{"formula": "TiSi", "case": "(100)-cut slab, ≈7 Å thick, Ti → V substitution at the outermost Ti sites", "xc": "DFT (PBEsol)", "magnetization M [μB per atom]": 0.04}
{"formula": "Fe", "case": "(110)-cut slab, ≈8 Å thick, Fe → Ru substitution at the outermost Fe sites", "xc": "WC", "magnetization M [μB per atom]": 1.34}
{"formula": "Fe2AsPTe6", "case": "sheet", "xc": "DFT (PBE)", "magnetization M [μB per atom]": 0.01}
{"formula": "Heusler FeCo2In", "sg": "Fm-3m", "case": "(110) surface, 6.2 Å film", "xc": "DFT (PBE)", "magnetization M [μB per atom]": 1.32}